Within r2SCAN+rVV10//rev-vdW-DF2, CH3 adsorbed on Ru(10-15) precovered with 2.2 tmm per nm² (1.35 nm² cell, tmm: trimethylenemethane) (remark: the same calculation in rev-vdW-DF2 missed its lab check on clean surfaces; the layer rearranges into a lower form than its reference; the layer has a lower arrangement that the search missed; the search may have missed a lower arrangement of the layer) is found to have an adsorption energy (negative values indicate binding) of -2.39 eV and a weakening of adsorption relative to the clean surface (positive if weaker) of 0.21 eV.
Within optB88-vdW//rev-vdW-DF2, Mo(PF3)6 adsorbed on Mo(110) precovered with 8.0 CO per nm² (1.75 nm² cell) (remark: the same calculation in rev-vdW-DF2 missed its lab check on clean surfaces) is found to have an adsorption energy (negative values indicate binding) of -0.86 eV and a weakening of adsorption relative to the clean surface (positive if weaker) of -0.21 eV.
MoO2Cl2 adsorbate on Si(111) with a complete Si–OH termination layer (coverage 0.87 per nm², intact) was studied in RPBE-D3//r2SCAN+rVV10 (remark: not checked against measurements; the gap nearly closes, so it's sensitive to the cell and method; an idealized termination; at best metastable, as a reacted form is lower in r2SCAN+rVV10), where its E_ads (negative for stable adsorption) equals -0.65 eV.
RhCl(CO)2 on Cl-precovered Rh(211) (5.6 Cl/nm²) (1.07 nm² cell) was studied in optB88-vdW//rev-vdW-DF2 (remark: the same calculation in rev-vdW-DF2 missed its lab check on clean surfaces; the layer rearranges into a higher form than its reference, and a lower one may exist), where its adsorption energy (negative values indicate binding) equals -3.07 eV.
IrH(CO)4 adsorbed on Ir(111) precovered with 7.4 O per nm² (1.61 nm² cell) was studied in r2SCAN+rVV10//rev-vdW-DF2 (remark: the same calculation in rev-vdW-DF2 missed its lab check on clean surfaces; an adsorbed state may be short-lived), where its adsorption energy (negative values indicate binding) equals -2.47 eV.
MoF5 adsorbed on Si-terminated Mo3Si(110) precovered with 8.9 Si per nm² (1.35 nm² cell) was studied in rev-vdW-DF2 (remark: this method missed its lab check on clean surfaces), where its adsorption energy (negative values indicate binding) equals -1.88 eV.